Mn3InC (Pm-3m) was studied in DFT (r2SCAN), where its formation energy per atom equals -0.11 eV atom⁻¹.
Within DFT (r2SCAN), ThFeAl4 (Cmcm, No. 63) is found to have a formation energy per atom of -0.32 eV atom⁻¹.
Within DFT (r2SCAN), AsTe (Fm-3m) is found to have a formation energy per atom of 0.15 eV atom⁻¹.
Within hybrid DFT (HSE06), CuBSeS (Cc, No. 9) is found to have a formation energy per atom of -0.34 eV atom⁻¹.
Within DFT-PBEsol, Ca3Pd2 (R-3, No. 148) is found to have a formation energy per atom of -0.59 eV atom⁻¹.
BeCAs2 (I-42d, No. 122) was studied in r²SCANh, where its formation energy per atom equals 0.30 eV atom⁻¹.
PtBe5 (F-43m, No. 216) was studied in DFT (r2SCAN), where its formation energy per atom equals -0.48 eV atom⁻¹.
Ba16BiAl31O64 (P1, No. 1) was studied in DFT (r2SCAN), where its formation energy per atom equals -3.27 eV atom⁻¹.
In the lab, Sr(N3)2 (Fddd) shows a formation enthalpy of 8.8 kJ/mol (298 K). Sr(N3)2 (strontium diazide) (P21/m, No. 11) was studied in r²SCAN+rVV10, where its formation energy per atom equals -0.28 eV atom⁻¹.
In the lab, Ag2MoO4 (Fd-3m) shows a formation enthalpy of -200.5 kcal/mol, or -1.242 eV/atom (298 K). Within DFT (r2SCAN), Ag2MoO4 (Fd-3m) is found to have a formation energy per atom of -1.32 eV atom⁻¹.
Within hybrid DFT (HSE06), Zn2VN3 (Cmc21, No. 36) is found to have a formation energy per atom of -0.49 eV atom⁻¹.
Ba3AgSn3 (Imm2, No. 44) was studied in r²SCAN+rVV10, where its formation energy per atom equals -0.70 eV atom⁻¹.